Simulation summary

Q: What does ωB97M-V//ωB97X-D3(BJ) give for the gas-phase dissociative electron attachment e⁻ + GaMe(NH3) → Ga(NH3)⁻ (as loosely held pieces) + CH3 (remark: not checked against measurements)?
A: The thermochemical threshold Eth(0 K) is 2.61 eV.

Q: What does r²SCAN-D4//ωB97X-D3(BJ) give for the gas-phase dissociative ionization e⁻ + GaF3(PMe3) → GaF2(PMe3)⁺ + F + 2 e⁻ (remark: not checked against measurements)?
A: The thermochemical threshold Eth(0 K) is 11.78 eV.

Q: What does PBE0-D3(BJ)//ωB97X-D3(BJ) give for the gas-phase dissociative electron attachment e⁻ + SnMe3(dmp) → SnMe3⁻ + dmp (dmp: 3-dimethylaminopropyl) (remark: not checked against measurements)?
A: The thermochemical threshold Eth(0 K) is 1.32 eV.

Q: What does PBE0-D3(BJ)//ωB97X-D3(BJ) give for the gas-phase ion-pair formation e⁻ + tfac → CH3C(O)CHCO⁺ + CF3⁻ + e⁻ (parent molecule: the neutral radical of the trifluoroacetylacetonato ligand) (remark: not checked against measurements)?
A: The thermochemical threshold Eth(0 K) is 9.02 eV.

Task: estimate the ωB97M-V//ωB97X-D3(BJ) result for the gas-phase dissociative ionization e⁻ + SbH2(iPr) → SbH2 + iPr⁺ + 2 e⁻ (remark: not checked against measurements).
Answer: thermochemical threshold Eth(0 K) 9.34 eV

Q: What does B2GP-PLYP-D3(BJ)//ωB97X-D3(BJ) give for the appearance of O⁺ from gaseous MnOCl under electron impact (co-products: MnCl + 2 e⁻) (remark: not checked against measurements)?
A: The thermochemical threshold Eth(0 K) is 17.42 eV.

Task: estimate the r²SCAN-D4//ωB97X-D3(BJ) result for the gas-phase dissociative electron attachment e⁻ + Mo(tBu)Cl5 → MoCl5⁻ + tBu (remark: not checked against measurements; the neutral has a lower form).
Answer: thermochemical threshold Eth(0 K) -3.75 eV

Q: What does r²SCAN-D4//ωB97X-D3(BJ) give for the gas-phase DEA channel TeO(OH) + e⁻ → TeO + OH⁻ (remark: not checked against measurements)?
A: The thermochemical threshold Eth(0 K) is 1.06 eV.

Task: estimate the CCSD(T)//ωB97X-D3(BJ) result for the gas-phase dissociative ionization e⁻ + MoCl2(OMe) → MoCl(OMe) + Cl⁺ + 2 e⁻ (remark: not checked against measurements).
Answer: thermochemical threshold Eth(0 K) 17.10 eV

Task: estimate the CCSD(T)//ωB97X-D3(BJ) result for dissociative electron ionisation of an isolated SbFBr molecule into SbF⁺, atomic bromine and 2 outgoing electrons (remark: not checked against measurements).
Answer: thermochemical threshold Eth(0 K) 11.30 eV

Q: What does B2GP-PLYP-D3(BJ)//ωB97X-D3(BJ) give for the gas-phase dissociative ionization e⁻ + SiH(NEt2)2 → Si(NEt2)2 + H⁺ + 2 e⁻ (remark: not checked against measurements)?
A: The thermochemical threshold Eth(0 K) is 15.45 eV.

Task: estimate the ωB97M-V//ωB97X-D3(BJ) result for the gas-phase ion-pair formation e⁻ + WCp(CO)(NO) → WCp(CO)⁺ + NO⁻ + e⁻ (remark: not checked against measurements; far from the other functionals; a ground state's spin is unsure).
Answer: thermochemical threshold Eth(0 K) 9.97 eV

Q: What does r²SCAN-D4//ωB97X-D3(BJ) give for the gas-phase dissociative ionization e⁻ + SnMe2(iPr) → SnMe(iPr) + CH3⁺ + 2 e⁻ (remark: not checked against measurements)?
A: The thermochemical threshold Eth(0 K) is 11.83 eV.

Q: What does ωB97M-V//ωB97X-D3(BJ) give for the gas-phase dissociative ionization e⁻ + SnCl2(OEt) → SnCl2⁺ + OEt + 2 e⁻ (remark: not checked against measurements; a structure keeps a stray imaginary mode)?
A: The thermochemical threshold Eth(0 K) is 11.21 eV.

Task: estimate the CCSD(T)//ωB97X-D3(BJ) result for the dissociative attachment process e + CF3O → F⁻ + COF2 in the gas phase (parent molecule: trifluoromethoxy radical) (remark: not checked against measurements).
Answer: thermochemical threshold Eth(0 K) -2.34 eV

Q: What does r²SCAN-D4//ωB97X-D3(BJ) give for the gas-phase dissociative electron attachment e⁻ + SnMeI3 → SnI3 + CH3⁻ (remark: not checked against measurements)?
A: The thermochemical threshold Eth(0 K) is 2.44 eV.

Task: estimate the ωB97M-V//ωB97X-D3(BJ) result for the gas-phase dissociative ionization e⁻ + SnH(NMe2)2 → Sn(NMe2)2⁺ + H + 2 e⁻ (remark: not checked against measurements).
Answer: thermochemical threshold Eth(0 K) 8.29 eV

Q: What does PBE0-D3(BJ)//ωB97X-D3(BJ) give for the gas-phase dissociative electron attachment e⁻ + Ge(NMe2)4 → Ge(NMe2)3 + NMe2⁻ (remark: not checked against measurements)?
A: The thermochemical threshold Eth(0 K) is 2.50 eV.

Task: estimate the B2GP-PLYP-D3(BJ)//ωB97X-D3(BJ) result for the gas-phase dissociative ionization e⁻ + RhOF → RhF + O⁺ + 2 e⁻ (remark: not checked against measurements).
Answer: thermochemical threshold Eth(0 K) 17.98 eV

Q: What does CCSD(T)//ωB97X-D3(BJ) give for the gas-phase dissociative electron attachment e⁻ + ReF5 → ReF4⁻ + F (remark: not checked against measurements; a ground state's spin is unsure)?
A: The thermochemical threshold Eth(0 K) is 0.84 eV.

Q: What does r²SCAN-D4//ωB97X-D3(BJ) give for the reaction Pd(CO)(g) + e⁻ → Pd⁻(g) + CO⁺(g) + e⁻ (remark: not checked against measurements)?
A: The thermochemical threshold Eth(0 K) is 15.47 eV.

Task: estimate the CCSD(T)//ωB97X-D3(BJ) result for electron-impact ion-pair formation from gas-phase LaCl3(C2H4) giving LaCl2(C2H4)⁺ and Cl⁻ (remark: not checked against measurements).
Answer: thermochemical threshold Eth(0 K) 7.38 eV

Task: estimate the r²SCAN-D4//ωB97X-D3(BJ) result for the gas-phase DEA channel BO(OH) + e⁻ → BO + OH⁻ (remark: not checked against measurements).
Answer: thermochemical threshold Eth(0 K) 4.30 eV

Task: estimate the B2GP-PLYP-D3(BJ)//ωB97X-D3(BJ) result for the gas-phase ion-pair formation e⁻ + GeMe → Ge⁺ + CH3⁻ + e⁻ (remark: not checked against measurements).
Answer: thermochemical threshold Eth(0 K) 10.33 eV